Computed values

formula; case; theory; remark; energy barrier in the reverse direction [eV]
bare α-quartz SiO2(0001), closed by siloxane bridges; reaction Ta(NMe2)5 → Ta(NMe2)4* + NMe2* (dissociative adsorption), 1.44 nm² cell; r2SCAN+rVV10; "this method missed its lab check on barriers; another bond may react more easily; may be largely strain"; 0.13